| Compound | Case | Theory | Remark | Quadrupole coupling C_Q of ⁶⁷Zn [MHz] | Field-gradient asymmetry η |
|---|---|---|---|---|---|
| a-InGaZnO4 | Zn atom (bonded to 4 O; 3.92 Å from the defect) at interstitial H (charge +1; as a hydroxyl; nearest metals Zn at 2.3 Å, Zn at 2.3 Å, Zn at 2.5 Å, In at 2.6 Å and Ga at 2.9 Å) | r²SCAN | such values missed their lab check; a learned potential made the glass | 23.8 | 0.85 |